DFT results

Ga₄PtIr₃ [#123]; MACE-MPA-0 (machine-learned potential); compression modulus 233 GPa
Al₃CuIr₂Ru₂ [#166]; PET-OMAD-S (machine-learned potential); compression modulus 220 GPa
Sc₃C₂ [#167]; DFT-r2SCAN; average DOS within approximately ±0.4 eV of the Fermi level 0.630 states/eV per atom
NiRhTa₆ [#200]; MS-B86bl; average DOS within approximately ±0.4 eV of the Fermi level 0.735 states/eV per atom
Pd₂Sc₂Ca(100) surface [#127], 11.7-Å-thick slab; DFT-HSE06; E_vac − E_F 3.58 eV
CuPt₃Sc₂Si₄ [#115]; DFT-PBEsol; average DOS within approximately ±0.4 eV of the Fermi level 0.446 states/eV per atom
AlCuSc₂ [#123]; DFT (LDA); average DOS within approximately ±0.4 eV of the Fermi level 0.756 states/eV per atom
ZnCr₄C₂P(11-20) surface [#187], 5.7-Å-thick slab; DFT (LDA); average DOS within approximately ±0.2 eV of the Fermi level 0.883 states/eV per atom; spin polarisation in the vicinity of the Fermi level 0.59 %; largest local spin magnetic moment μ_spin 2.588 μB